{"compound": "trigonal indium(III) telluride", "space_group": "P-3m1, trigonal", "method": "r2SCAN+rVV10", "states at Fermi level with spin-orbit coupling [per eV per atom]": 0.42}
{"compound": "tetragonal TaNi2Al3", "space_group": "P4/mmm, tetragonal", "method": "r²SCAN", "states at Fermi level with spin-orbit coupling [per eV per atom]": 0.36, "cohesive energy with spin-orbit coupling [eV/atom]": 5.13}